Zn2Al [P-3m1] by DFT (r2SCAN) -> electrical resistivity at 300 K 5.5 micro-ohm cm
tetragonal CGe2Si5 [I-42m, no. 121], +2.25% [110]/[001] shear strain by HISS -> calculated bandgap energy 0.99 eV
BaSiN2 [I-42d], +2.4% biaxial strain in the (110) plane by SOGGA11 -> E_strain 6.481 meV atom⁻¹, mean in-plane stress (negative in compression) 3.171 GPa
trigonal Sn2TiTaC4 [P3m1, no. 156] by DFT (PBEsol) -> near-Fermi-level density of states (DOS, window half-width ≈ 0.2 eV) 0.213 states/eV per atom